DFT results

r2SCAN predicts that the (001) facet of RuRh5Al6 [Immm] (12.6 Å slab) has a mean distance to the nearest neighbour of 2.539 Å, a distance between the film's outermost nuclei of 10.53 Å and a shortest distance between two atoms of 2.503 Å. HSE06 predicts that Ca2CoNaN [P4/mmm] has a density of states within about 0.4 eV of the Fermi level of 0.413 states/eV per atom. HSEsol gives a neutral La vacancy in La2Au3AgAl4 [P-4m2] (30-atom cell) a density of states within about 0.4 eV of the Fermi level of 0.426 states/eV per atom. PBEsol gives the (100) facet of Pd3S [Cmcm] (7.3 Å slab) a work function of 4.27 eV. LDA gives a neutral Y vacancy defect (site 2 of 2) in Y2ScInN4 [Pmm2] (supercell of 32 atoms) (remark: doubtful: the moment doesn't fit the electron count, so bands are partly filled on this k-mesh) a net spin moment of the cell of 1.184 μB and a largest spin moment on one atom of 0.175 μB. r2SCAN predicts that ZnSiAsP [I212121] has a volume of 20.1 Å³/atom. HSE06 gives the (010) facet of CdZn3Te4 [Cm] (8.7 Å slab) a surface energy of 0.24 J/m2. optB88-vdW gives the (110) facet of Ta5W3 [P4/mmm] (6.8 Å slab) a work function of 4.49 eV. PBEsol gives the (10-10) surface of Ta2Co3Si [P63/mmc] (8.3 Å film) a density of states within about 0.2 eV of the Fermi level of 1.117 states/eV per atom. HSE06 gives Nb7Mo [I4/mmm] a calculated band gap of 0.00 eV. r2SCAN+rVV10 predicts that vanadium replacing Ge in Tl2GeSe3 [P-1] (on 1 of 6 sublattice sites) has a calculated widest gap near the Fermi level of 0.961 eV and a calculated gap between filled and empty levels of 0.961 eV. In the lab, undoped Tl2GeSe3 (triclinic, P-1) shows a band gap of 1.7 eV. r2SCAN gives a (010)-oriented film of Hf5TaC6 (slab thickness ca. 15 Å, Miller indices {110} in the underlying cubic lattice, Ge substitution at the outermost C positions) a density of states within about 0.2 eV of the Fermi level of 0.290 states/eV per atom. WC predicts that V5Tl [Cmmm] has a density of states within about 0.4 eV of the Fermi level of 0.940 states/eV per atom. PBEsol predicts that Sb replacing Sn in CuSn2 [Fm-3m] (on 1 of 16 sublattice sites) (remark: doubtful) has a substitution energy of 0.11 eV. PBEsol gives Cd replacing Ti in A15 Ti3Pt (dopant: Cd, 16.7%) a density of states within about 0.4 eV of the Fermi level of 1.102 states/eV per atom. SCAN+rVV10 predicts that BaCa5As6 [Amm2] (remark: doubtful: it includes the strain energy of another functional's geometry) has a formation energy of -1.21 eV/atom. HSE06 gives SrCoO6At [P312] a formation energy of -1.19 eV/atom. r2SCAN predicts that Ca2HgSn [Fm-3m] has a lattice constant a of 7.648 Å. MACE-MPA-0 (machine-learned potential) predicts that Ce3Rh2 [R-3] has a volume of 23.9 Å³/atom. r2SCAN+SOC predicts that the (100) surface of HfNb4N5 [I4/m] (3.5 Å film) has a density of states within about 0.2 eV of the Fermi level of 0.318 states/eV per atom. PET-OMAD-S (machine-learned potential) predicts that the (010) surface of Ti3Ru [Immm] (4.4 Å film) has a surface energy of 2.01 J/m2. HSE06 gives a neutral Rh vacancy defect (site 2 of 2) in BaRh2Si9 [P-1] (supercell size: 48 atoms, reference: pure elements) (remark: doubtful: it includes the strain energy of another functional's geometry) a formation energy of 5.40 eV. r2SCAN gives Ba replacing Sr (8-fold site) in Sr2B2S5 [P1] (on 1 of 8 sublattice sites) a substitution energy of -0.03 eV. r2SCAN gives the (010) facet of Au4CuGa [Cmmm] (21.7 Å slab) a surface energy of 0.81 J/m2.